First-principles data

Calculations on the reaction Si3H8(g) → SiH(SiH3)2* + H* (dissociative adsorption) at the two atoms of one dimer (bare Ge and bare Ge) on clean germanium (001) surface with a 2×1 reconstruction (2.56 nm² surface cell) with r2SCAN+rVV10 yield a d(Si-Ge) of the new bond, product of 2.39 angstrom and a d(H-Ge) of the new bond, product of 1.54 angstrom.
Calculations on the reaction SiHCl(g) + H* → SiH2Cl* (insertion in a surface bond) at a surface Ge atom next to Ge on H-covered Si(001)-2×1 (2.36 nm² cell) with r2SCAN+rVV10 yield a d(Si-Ge) of the new bond, product of 2.37 angstrom and a d(Si-H) of the new bond, product of 1.48 angstrom.